Calculated properties

| Crystal | Symmetry | Theory | Result |
|---|---|---|---|
| BiZr2P | R3m | r2SCAN meta-GGA | N(EF) 0.093 per eV per atom |
| TaCrAgS4 | Imma | HSE06 hybrid DFT | theoretical band-gap energy 0.00 eV |
| Sn4Zr2HfSb2 | C2 | r2SCAN meta-GGA | absorption cross section per unit volume of a small sphere in water from 400 to 700 nm 11 μm²/μm³; absorption cross section per unit volume of a small sphere in water from 700 to 1350 nm 3.8 μm²/μm³ |
| AlNi5P2 | Immm | r2SCAN meta-GGA | shear modulus μ 63.0 GPa; elastic modulus 169 GPa; Poisson ratio 0.34; density ρ 6.77 g/cm^3; bulk modulus (K) 181 GPa; universal anisotropic index 0.82 |
| ScSr2O3I | P4/nmm | HSE06 hybrid DFT | theoretical Eg (direct) 4.98 eV; theoretical Eg (with SOC) 4.63 eV; theoretical minimum direct band gap with spin-orbit coupling 4.63 eV |
| CaPd7Au4 | P-1 | r2SCAN meta-GGA | average Bader volume per Ca atom 11.0 Å³; average Bader volume per Pd atom 16.4 Å³; average Bader volume per Au atom 17.9 Å³ |
| C11H17N5S2 | P-1 | r2SCAN+rVV10 shifted to the HSE06 gap | theoretical blueshift of the absorption onset from the bandgap 0.04 eV; photon energy at which the direct absorption coefficient reaches 10 μm⁻¹ 3.19 eV; 589 nm absorption coefficient due to k-conserving transitions 0.00 per μm; ideal solar cell efficiency η (thickness L = 0.5 μm, direct absorption) 3.0 % |
| Pt4IrRh7 | P-3m1 | r2SCAN meta-GGA | average Bader volume per Rh atom 13.6 Å³; average Bader volume per Ir atom 14.6 Å³; average Bader volume per Pt atom 15.4 Å³ |
| IrCoSr3O6 | C2/c | r2SCAN+U | Co-site μ_spin magnitude (incl. SOC) 2.60 Bohr magnetons; Ir-site μ_spin magnitude (incl. SOC) 0.40 Bohr magnetons; total ms (with SOC) 3.86 μB per formula unit |
| Rb2PbTe2 | P21/c | r2SCAN+rVV10 | principal component of the electric field gradient at the lead site -23.0 ×10²¹ V/m²; EFG asymmetry parameter η at the Pb site 0.87 |
| InRh4MgSc2 | P4/mmm | r2SCAN meta-GGA | Sc 3d PDOS per atom integrated over occupied states 1.8; occupied Sc 3d band center relative to the Fermi level -2.40 eV; Rh 4d PDOS per atom integrated over occupied states 8.5; occupied Rh 4d band center relative to the Fermi level -2.24 eV; In 5s PDOS per atom integrated over occupied states 1.1; occupied In 5s band center relative to the Fermi level -6.29 eV |
| CuMn2O4 | I41/amd | r2SCAN+U | Drude plasma frequency 1.58 eV; rms Fermi velocity ⟨v_F²⟩^(1/2) 1.87 ×10⁵ m/s; product of electrical resistivity ρ and carrier mean free path λ 38.4 ×10⁻¹⁶ Ω m²; smallest intraband plasma frequency 1.20 eV; ħω_p (max) 2.14 eV; product of resistivity and electron mean free path along the most favourable axis 21.7 ×10⁻¹⁶ Ω m² |
| SrTe2 | C2/c | r2SCAN+rVV10 | ΔEf -1.29 eV per atom |
| Co4Tm5Ge10 | P4/mbm | r2SCAN meta-GGA | average Bader volume per Tm atom 15.1 Å³; average Bader volume per Co atom 14.0 Å³; average Bader volume per Ge atom 19.5 Å³ |
| LaPS4 | P21/m | r2SCAN+rVV10 shifted to the HSE06 gap | static index of refraction (electronic only) 2.30; ε_inf 5.28; n(589 nm) 2.40; birefringence Δn at long wavelengths 0.127; Δn at 589 nm 0.152; νd 17 |
| MoW5Nb6 | Immm | r2SCAN meta-GGA | C11 339 GPa; C12 166 GPa; C13 217 GPa; C22 391 GPa; C23 167 GPa; C33 340 GPa |